formula, system, functional, remark, piezoelectric modulus d31 [pm/V], piezoelectric modulus d32 [pm/V], piezoelectric modulus d15 [pm/V], piezoelectric modulus d24 [pm/V]
polar orthorhombic (Pca21) ZrO₂ with Ba on 6.25% of the cation sites and W on 6.25% of the cation sites, "stress-free, one quasi-random Zr28Ba2W2O64 cell, single domain, axis 1 the long one and 3 along the polarization as counted from fluorite", DFT (LDA), "not checked against measurements; uncertain, as one strain is very soft", -2.9, 0.3, -2.5, 15.4